{"formula": "TiCuZn7Al7P8S8", "sg": "No. 160", "xc": "r2SCANh", "formation energy from the elements [eV atom⁻¹]": -0.86}